Calculated properties

HSE06 predicts that CdHg7S6Se2 [P3m1] has a computed direct band gap of 0.168 eV.

r2SCAN+D3(BJ) predicts that ordered Ti0.25Zr0.75SSe [P3m1, No. 156] (-1% uniaxial strain along [1-100]) has a computed direct band gap of 0.519 eV.

HSE06 gives GeSc4Se7 [P-3m1, No. 164] (+2.25% uniaxial strain along [11-20]) a computed direct band gap of 1.847 eV.

r2SCAN predicts that Sr2Cu2MgO2Se2 [I4/mmm] (at 4 GPa) has a computed direct band gap of 1.990 eV.